Computed values

We ran DFT-HSE06 on substitutional chromium on the tin site in tetragonal rutile SnO$_{2}$ (charge -1, spin 3/2, about D2h symmetry, nucleus: Sn with 6 O at 2.04 to 2.09 Å, 3.15 Å from the atom with the most spin, mean of 2 alike) (remark: the isotropic part lacks core polarization) and found that its principal ¹¹⁹Sn hyperfine value (smallest in size) is -106 MHz, its principal ¹¹⁹Sn hyperfine value (middle in size) is -107 MHz and its principal ¹¹⁹Sn hyperfine value (largest in size) is -113 MHz.
When substitutional tin on the gallium site paired with zinc on the gallium site in InGaZnO$_{4}$ [P2/m, monoclinic] (Ga and Zn ordered in rows, charge +1, spin 1/2, about C1 symmetry, nucleus: Sn with 5 O at 1.97 to 2.06 Å, part of the defect, 4.03 Å from the atom with the most spin) is calculated with DFT-HSE06 (remark: the isotropic part lacks core polarization), the principal ¹¹⁹Sn hyperfine value (smallest in size) is 18.7 MHz, the principal ¹¹⁹Sn hyperfine value (middle in size) is 19.9 MHz and the principal ¹¹⁹Sn hyperfine value (largest in size) is 20.4 MHz.